Computed values

* Sn₂Ge₂SeSTe₂ (P4mm, no. 99), (2,2) superlattice: PET-OMat-S (machine-learned potential) formation energy -0.3 eV/atom